First-principles data

bare Ge(100), with buckled dimers (p(2×2)), band of the antisymmetric C-H stretch of CH2 bonded to C and N (the lower in wavenumber of 2 such; one mode per cell) at the reacting site after the step Hf(NEtMe)4 → Hf(NEtMe)3* + NEtMe*, 1.3 nm² cell; rev-vdW-DF2 (remark: not checked against measurements; the product may have lower forms); I<sub>IR</sub> per cell (E ⊥ surface) 33 km/mol
formation of Ir(N(CH3)2)Cl2 and SiH3Cl from IrCl3 and SiH3N(CH3)2 by gas-phase ligand exchange; ωB97X-D3(BJ); triplet-path activation entropy from the free reactants (298 K, 1 bar) -201.2 J/(mol K); ZPE term in the triplet-channel enthalpy barrier referenced to infinitely separated reactants 6.0 kJ/mol
(001) TiO<sub>2</sub>/SiO<sub>2</sub> SL (anatase), period: 5 + 1 cation planes, stress: zero, space group: I-4m2; DD-PBE0 on r²SCAN+rVV10 geometries (remark: not checked against measurements; functionals give different space groups); calculated energy gap 3.2 eV
H_i in amorphous InGaZnO<sub>4</sub> with a low mass density of 4.75 g/cm³, mean across samples, E<sub>F</sub> at CBM, reservoir ½H<sub>2</sub>; HISS (remark: a learned potential made the glass; the activation energy is too high, to judge by measurements); combined formation (lowest) and long-range migration energy, E<sub>f</sub> + E<sub>b</sub>, in the +1 charge state 0.85 eV
CoH(PF<sub>3</sub>)<sub>4</sub>* → CoH(PF<sub>3</sub>)<sub>3</sub>* + PF<sub>3</sub>* on the (100) face of CoSi, Co/Si-terminated, with 3.8 I nm⁻² preadsorbed, periodic surface cell of 1.56 square nanometres; harmonic transition-state theory on r²SCAN+rVV10//rev-vdW-DF2 (remark: the same calculation in rev-vdW-DF2 missed its lab check on clean surfaces' barriers; the search may have missed a lower arrangement of the layer; the slab's lower magnetic state isn't used; may be too fast, as any rise to the separated fragments isn't counted); log10 of the forward rate coefficient in s⁻¹ at 200 °C -3.6; log10 of the forward rate coefficient in s⁻¹ at 300 °C -0.8; log10 of the forward rate coefficient in s⁻¹ at 400 °C 1.1; log10 of the probability of reaction per impinging gas molecule at 300 °C, provided the layer does not block it -11.2
added Zr atom in a-W<sub>50</sub>Si<sub>20</sub>N<sub>30</sub>, initially placed in the largest voids and relaxed, averaged over sites; r2SCAN (remark: a learned potential made the glass); QTAIM charge of Zr at the saddle point of the hop with the smallest migration barrier 1.78 e; Bader volume of Zr at the saddle point of the lowest-barrier hop 12.9 Å^3; atomic magnetic moment of Zr at the saddle of the minimum-barrier hop 0 Bohr magnetons; d<sub>min</sub>(Zr–X), X = any atom, at the lowest-energy-barrier saddle point 2.11 Å
hydroxylated wurtzite ZnO(10-10), with 3.0 terminal OH, 3.0 bridging OH and 3.0 H2O per nm², etch step *Zn + *OH + HI(g) → *Zn-I + H2O(g) (HI turning OH into H2O), 1.34 nm² cell; r²SCAN+rVV10; calculated band gap of the thin slab before the reaction step, including surface states 1.77 eV; calculated post-step slab gap (thin slab, incl. surface states, free of gaseous products) 1.79 eV
vitreous LaAlO<sub>3</sub>, reaction Al-O + CH3OH → Al-OCH3 + H-O of one molecule with one Al-O bond, one representative bond, r = 1.75 Å, attacked atom Al (neighbors O ×4), leaving atom O (neighbors Al ×2, La ×2, angles to the bond 85°/121°/126°); rev-vdW-DF2 on r²SCAN+rVV10 geometries (remark: not checked against measurements; a learned potential made the glass; other bonds change too; the search is unsure in glasses with a metal); relative energy ΔE of the reactant complex (free gas + empty glass = 0) 2.54 eV